Simulation summary

At the harmonic transition-state theory on RPBE//rev-vdW-DF2 level, the reaction Ru(CH3NC(CH3)NCH2)(Me-amd)(CO)2* → Ru(Me-amd)(CO)2* + CH3NC(CH3)NCH2* on Ru(10-15) (Me-amd: N,N'-dimethylacetamidinate) (remark: further bonds break past the saddle) shows a log₁₀ of the forward rate constant k_f (s⁻¹) at 200 °C of 10.5, a log₁₀ of the forward rate constant k_f (s⁻¹) at 300 °C of 10.8, a log₁₀ of the forward rate constant k_f (s⁻¹) at 400 °C of 11.1 and a lg(k_rev/s⁻¹) at 300 °C, site-normalised, unit coverages of -8.7.
At the rev-vdW-DF2 level, H₂* → 2 H* on H-precovered Mo(110) (8.0 H/nm²) (slab cell with a surface area of 1.12 nm²) (remark: this method missed its lab check on clean surfaces' barriers; it may split as it lands) shows a forward activation barrier from the adsorbed reactant of 0.06 eV.
At the DFT-r2SCAN level, a Zn atom (bonded to 4 O; 3.83 Å from the defect) at an O vacancy holding one H (charge -1; as H on metal; the missing O was bonded to 1 Ga and 2 Zn; nearest metals Zn at 1.6 Å, Ga at 1.7 Å, Zn at 2.1 Å, Zn at 2.8 Å and Zn at 3.7 Å) in a-InGaZnO₄ (low density, 5.24 g/cc) (remark: not checked against measurements; a learned potential made the glass; it may ionize in a larger cell; metals trap two of the electrons, and in HSE06 such forms are almost never as stable as charge +1; without the cell's charged background, about 0.2 eV higher per unit of positive charge; with the core hole its sign may differ) shows a Zn 1s XPS binding energy shift (initial-state approximation) referenced to the mean of all Zn sites in the defect-free film of -0.40 eV and a Zn 1s binding energy shift in the initial-state approximation, relative to the same atom without the defect of -0.40 eV.
According to transition-state theory on rev-vdW-DF2//r²SCAN+rVV10, the reaction MoO2Cl2 → MoOCl2* + O* at a full inhibitor layer of butanethiol (bound by BuSH → C4H9* + S* + ½ H2; 2.7 per nm²) on bare (110) face of tungsten (1.48 nm² slab cell, gas phase at 10 Pa) (remark: not checked against measurements; from a constrained structure, not a true saddle; the inhibitors move aside, over an unknown barrier; with estimated vibrations) has a log10(k_rev/s⁻¹) at 400 °C of 13.1 and a decadic logarithm of the reaction probability per incident molecule at 400 °C of 0.0.